Computed values

Formula	Space group	Case	Functional	Remark	Electron affinity χ [eV]	experiment
Cu$_{2}$HgSiS$_{3}$Se (010)	Cm	7.8 Å film	r²SCAN+D3(BJ)	-	4.4	-
CaGe$_{2}$As$_{2}$	R$\bar{3}$m	nanosheet, 2 layers	HSE06	-	3.6	-
Ti2Sn3S4Se6	Cm	sheet, 2 layers	r²SCAN-L	doubtful	5.5	-
RbScS2	R-3m	(11-20) surface, 7.6 Å film	r2SCAN	-	2.2	-
Cs$_{3}$Rb$_{2}$I$_{5}$	-	(100) thin film, about 8 Å thick ({211} on the underlying cubic axes)	LDA	-	2.3	-
Cd2In2O5	R3m	(11-20) surface, 5.3 Å film	HSEsol+SOC	-	4.4	-
ZrSnS$_{4}$	Pmn2$_{1}$	nanosheet, 1 layer	r²SCAN+rVV10	-	6.3	-
Fr2Se	Fm-3m	(110) surface, 14.9 Å film	r2SCAN	-	1.6	-
Cs$_{2}$PtF$_{6}$ (11$\bar{2}$0)	P$\bar{3}$m1	9.3 Å film	PBEsol	-	3.9	-
HgZn2Te3	Cc	(010) surface, 19.8 Å film	r²SCAN-L	-	4.0	-
InSnSe$_{3}$	P$\bar{3}$1m	nanosheet, 2 layers	r²SCAN+D3(BJ)	-	4.9	-
Hg$_{2}$STe (110)	I$\bar{4}$2d	8.8 Å film	PBEsol	-	4.5	-
Sr$_{2}$BeP$_{2}$ (100)	Cmc2$_{1}$	3.9 Å film	HSEsol+SOC	-	2.5	-
Ge$_{3}$Se$_{2}$Te (010)	P2$_{1}$/m	8.1 Å film	PBEsol	-	4.2	-
Sc$_{4}$S$_{5}$Se (010)	C2/m	7.4 Å film	r2SCAN	-	4.5	-
alpha-V2O5	Pmmn	(100) surface, 3.5 Å film	HISS	-	4.7	V2O5 (Pmmn): electron affinity 6.46 eV
In2PAs	Cm	(010) surface, 8.5 Å film	HSE12	-	3.7	-
perovskite YRuO$_{3}$ (100)	-	5.8 Å film	HSE06	-	3.5	-
CaVO3	-	(100) film, about 8 Å thick, with Se for the outermost O	HSE06	doubtful	5.2	-
Pb$_{5}$CdS$_{6}$ (010)	C2/m	18.5 Å film	HISS	-	3.6	-
Sr2InAs2	Cmc21	(100) surface, 8.6 Å film	r2SCAN	-	3.2	-
SrMg$_{2}$As$_{2}$ (10$\bar{1}$1)	P$\bar{3}$m1	10.1 Å film	r2SCAN	-	2.1	-
RbEuS2	R-3m	(11-20) surface, 6.2 Å film	HSE06	doubtful	3.7	-
Ga4TeSeS2	-	2D form	AM05	doubtful	3.6	-
PbCd$_{2}$STe$_{2}$ (11$\bar{2}$0)	P3m1	7.0 Å film	sX-LDA	-	3.7	-
VBiO$_{3}$ (100)	Pnma	5.6 Å film	r²SCAN+rVV10	-	3.6	-
AsP3	-	Se substituting for As in a sheet, 1 in 12	HSE12s	doubtful	4.4	-
Cs$_{2}$SeF$_{4}$Cl$_{2}$ (101)	I4/m	11.6 Å film	PBEsol	-	2.9	-
SnGeS$_{2}$Se$_{2}$	P2$_{1}$/m	nanosheet, 3 layers	EV93	doubtful	5.2	-
Hg$_{3}$Zn$_{2}$Se$_{2}$Te$_{3}$ (010)	Cm	8.7 Å film	r2SCAN	-	4.1	-
CeTi$_{2}$O$_{6}$ (11$\bar{2}$0)	P$\bar{3}$1m	10.1 Å film	MGGAC	-	5.5	-
Cu2CdGeSe4	Pmn21	(010) surface, 13.7 Å film	PBEsol	-	4.9	-